DFT results

When Bi12TiO20 (I23) is measured, the optical gap is 2.9 eV (sillenite, approximate absorption edge). With G0W0 with spin-orbit coupling, we obtain for Bi₁₂TiO₂₀ (bismuth titanium oxide) in #197 a theoretical band-gap energy of 3.42 eV.